We ran r2SCAN on the (001) surface plane of Nb4Sr4O11 [P4/mmm] and found that its surface energy is 1.07 J/m².

When the (100) surface plane of In3Au5Rb2 [Ibam] is calculated with r2SCAN, the surface energy is 0.43 J/m².

When the (10-12) surface of nickeline (NiAs) [P63/mmc] (no spin) is calculated with r2SCAN+rVV10, the surface energy is 1.24 J/m².

When the (01-18) surface plane of Ni9Mg2La [R-3m] is calculated with r2SCAN, the surface energy is 1.79 J/m².